Compound, Symmetry, System, Method, Remark, Result
ordered W0.2Mo0.8N, P-6m2, "neutral N vacancy defect (site 2 of 3), cell size N_atoms = 40", SOGGA, -, N(E) within ~0.4 eV of EF 0.514 states/eV per atom
MgLaZn2In, I-4m2, "Ge substitutional on In, site fraction 1/5", HSE06, -, energy of substitution -0.08 eV
B6C, R-3m, "Ge substitutional on C, site fraction 1/8", HSE06, doubtful: it includes the strain energy of another functional's geometry, energy of substitution 1.58 eV
LuF3, Pm-3m, "neutral Lu vacancy defect, 32-site supercell, μ_Lu at the Lu-rich limit", HSE06, -, E_f 21.07 eV